{"compound": "Bi3Te2Se2", "space_group": "C2/m", "method": "r2SCAN+SOC", "density of states within about 0.2 eV of the Fermi level [states/eV per atom]": 0.334}
{"compound": "Ba4Sr2Ca3", "space_group": "C2/m", "method": "OFR2", "density of states within about 0.2 eV of the Fermi level [states/eV per atom]": 1.598}
{"compound": "CoAu8", "space_group": "I4/mmm", "method": "DFT-PBEsol", "remark": "not the ground state; doubtful", "density of states within about 0.2 eV of the Fermi level [states/eV per atom]": 0.840, "spin polarisation near the Fermi level [%]": -68.73, "largest spin moment on one atom [μB]": 1.798}
{"compound": "Pu2Ni2Sn", "space_group": "P4/mbm", "method": "PBEsol+SOC", "remark": "not the ground state", "density of states within about 0.2 eV of the Fermi level [states/eV per atom]": 2.679, "largest spin moment on one atom [μB]": 4.504, "largest orbital moment on one atom, in size [μB]": 2.530}
{"compound": "Fe4Zn3", "space_group": "I4/mmm", "system": "(001) surface, 10.0 Å film", "method": "WC", "density of states within about 0.2 eV of the Fermi level [states/eV per atom]": 0.770, "spin polarisation near the Fermi level [%]": 9.97, "largest spin moment on one atom [μB]": 2.212}
{"compound": "Ag2Al", "space_group": "Cm", "system": "(010) face, 7.3-Å-thick slab", "method": "HISS", "remark": "doubtful", "density of states within about 0.2 eV of the Fermi level [states/eV per atom]": 0.235}
{"compound": "hexagonal titanium diboride", "system": "(10-11) face, 6.1-Å-thick slab", "method": "DFT (LDA)", "density of states within about 0.2 eV of the Fermi level [states/eV per atom]": 0.360}
{"compound": "MgY2Cu2", "space_group": "P4/mbm", "system": "(100) face, 7.6-Å-thick slab", "method": "DFT-r2SCAN", "remark": "doubtful", "density of states within about 0.2 eV of the Fermi level [states/eV per atom]": 0.747}